CCSD(T)//ωB97X-D3(BJ) run on gaseous P(SH)2, name: bis(sulfanyl)phosphorus (remark: not checked against measurements) finished: vertical ionization potential = 7.51 eV, IE_ad = 7.38 eV, electron affinity (vertical) = 0.90 eV, adiabatic electron affinity (EA_a) = 1.72 eV, E(neutral) − E(anion) at the anion's equilibrium geometry = 2.10 eV
HSE06 + one-dimensional multiphonon theory run on IGZO in P2/m, complex of an O self-interstitial and H in an interstitial position, cation-ordered structure, total magnetic moment 1 μB for q = +2 and 0 μB for q = +1, metastable configuration at q = +1 (remark: the pair isn't bound at some charges; one vibration describes it poorly; such values missed their lab check badly, and real capture can be far faster) finished: hole-capture cross section of the +1 charge state at room temperature, direct multiphonon process = 4.6e-23 cm², hole-capture cross section of the +1 charge state at 450 K, direct multiphonon process = 3e-21 cm², nonradiative hole capture coefficient at room temperature, direct multiphonon emission, for a centre initially in charge state +1 = 3.7e-16 cm³/s, E_a of the hole-capture cross-section σ_p(T) around 300 K (initial charge state q = +1) = 0.31 eV
ωB97M-V//ωB97X-D3(BJ) run on formation of the TaCl3(OAc)⁺/Cl⁻ ion pair in electron collisions with free TaCl4(OAc) molecules (remark: not checked against measurements) finished: thermochemical threshold at 0 K = 7.01 eV
r²SCAN+rVV10//rev-vdW-DF2 run on reaction Ru(cod)(CO)* → Ru(CO)* + cod* on Ru(0001), cod: 1,5-cyclooctadiene (remark: the same calculation in rev-vdW-DF2 missed its lab check; the barrier may be too low, as DFT didn't follow the whole path; DFT didn't follow the whole path) finished: activation barrier relative to the adsorbed reactant = 1.10 eV